Computed values

triclinic Al1 Ba4 La4 N3 O21 Ti7 (P1, #1), temperature: 1600
functional: PET-MAD, by classical dynamics
mean linear thermal expansion from 300 K to 1600 K in dynamics under a universal potential: 13.3 10⁻⁶/K